Calculations on the rhodium interstitial (Rh_i) in gallium nitride (GaN) (charge +2, spin 1/2, about Cs symmetry, nucleus: N with 4 Ga at 1.94 to 2.06 Å and 1 Rh at 2.28 Å, 2.28 Å from the atom with the most spin) with r2SCAN on HSE06 geometries (remark: in a test radical the isotropic part was over 25% off the all-electron value) yield a ¹⁴N isotropic hyperfine coupling constant of 43.8 MHz and an axial part b of the ¹⁴N hyperfine interaction (A∥ = a_iso + 2b) of 5.19 MHz.
Calculations on a defect pair of titanium on the aluminum site and scandium on the aluminum site (Ti_Al–Sc_Al) in aluminum nitride (AlN) (charge 0, spin 1/2, about Cs symmetry, nucleus: N with 2 Al at 1.85 Å, 1 Sc at 2.03 Å and 1 Ti at 2.03 Å, 2.03 Å from the atom with the most spin) with HSE06 yield a ¹⁴N isotropic hyperfine coupling constant of -3.16 MHz, an axial part b of the ¹⁴N hyperfine interaction (A∥ = a_iso + 2b) of 1.50 MHz, an e²Qq/h (¹⁴N) of -1.08 MHz, an electric field gradient asymmetry parameter of 0.47, a Voronoi spin population of the atom of 0.032 electrons and a s-orbital spin population in the atom's PAW sphere of -0.001 electrons.
With DD-PBE0 on HSE06 geometries, we obtain for a defect pair of a nitrogen antisite on the boron site and magnesium on the boron site (N_B–Mg_B) in hexagonal BN (at the measured lattice, charge +2, spin 1/2, about C1 symmetry, nucleus: N with 2 B at 1.39 to 1.42 Å and 1 Mg at 1.94 Å, 2.66 Å from the atom with the most spin) a ¹⁴N isotropic hyperfine coupling constant of 31.0 MHz, an axial part b of the ¹⁴N hyperfine interaction (A∥ = a_iso + 2b) of 8.25 MHz, an e²Qq/h (¹⁴N) of -1.86 MHz and a Voronoi spin population of the atom of 0.154 electrons.